{"compound": "tetragonal Co3Pt", "space_group": "I4/mmm, tetragonal", "system": "(100) slab, 3.6 Å thin film", "method": "DFT-r2SCAN", "total magnetic moment per atom [μ_B/atom]": 1.64}
{"compound": "trigonal Co7Ni2", "space_group": "P-31m, trigonal", "method": "DFT-PBEsol", "total magnetic moment per atom [μ_B/atom]": 1.40}
{"compound": "tetragonal Cs2IrFCl5", "space_group": "I4mm, tetragonal", "system": "(100) slab, 10.7 Å thin film", "method": "r²SCAN+D3(BJ)", "total magnetic moment per atom [μ_B/atom]": 0.11}
{"compound": "tetragonal CrNiN2", "space_group": "I-42d, tetragonal", "method": "DFT-r2SCAN", "remark": "doubtful", "total magnetic moment per atom [μ_B/atom]": 0.00}
{"compound": "tetragonal ScCoPt2", "space_group": "P4/mmm, tetragonal", "method": "DFT-HSE06", "total magnetic moment per atom [μ_B/atom]": 0.50}
{"compound": "BaNiO2", "system": "film, in (100) orientation,, thickness ≈ 14 Å, Se substituted for the outermost O", "method": "DFT-r2SCAN", "total magnetic moment per atom [μ_B/atom]": 0.05}
{"compound": "cubic Pu4BiSb3", "space_group": "Pm-3m, cubic", "method": "DFT-PBEsol", "total magnetic moment per atom [μ_B/atom]": 2.52}
{"compound": "orthorhombic Fe2NiB", "space_group": "Pnma, orthorhombic", "method": "DFT-PBEsol", "total magnetic moment per atom [μ_B/atom]": 1.02}
{"compound": "tetragonal LiSr2RuO6", "space_group": "I4/m, tetragonal", "system": "(100) slab, 5.4 Å thin film", "method": "DFT (LDA)", "total magnetic moment per atom [μ_B/atom]": 0.10}
{"compound": "tetragonal SrMoF6", "space_group": "I4/m, tetragonal", "method": "DFT-HSE06", "total magnetic moment per atom [μ_B/atom]": 0.25}
{"compound": "monoclinic Mo3WReS9Te", "space_group": "Cm, monoclinic", "method": "DFT-r2SCAN", "total magnetic moment per atom [μ_B/atom]": 0.04}
{"compound": "tetragonal V3Mn2Fe", "space_group": "P4/mmm, tetragonal", "system": "(110) slab, 8.0 Å thin film", "method": "DFT-r2SCAN", "remark": "doubtful", "total magnetic moment per atom [μ_B/atom]": 0.27}
{"compound": "tetragonal TaCoNi", "space_group": "I4mm, tetragonal", "system": "(100) slab, 7.8 Å thin film", "method": "DFT-PBEsol", "total magnetic moment per atom [μ_B/atom]": 0.11}
{"compound": "tetragonal Ti4NbGa3", "space_group": "I4/mcm, tetragonal", "method": "DFT-HSE06", "total magnetic moment per atom [μ_B/atom]": 0.37}
{"compound": "Pb2FeBiO6", "space_group": "C2/m", "system": "(010) surface, 8.5 Å film", "method": "r²SCAN+rVV10", "remark": "not the ground state", "total magnetic moment per atom [μ_B/atom]": 0.37}
{"compound": "cubic HfCrFeAl", "space_group": "F-43m, cubic", "system": "(110) slab, 8.6 Å thin film", "method": "DFT-PBEsol", "remark": "doubtful", "total magnetic moment per atom [μ_B/atom]": 0.79}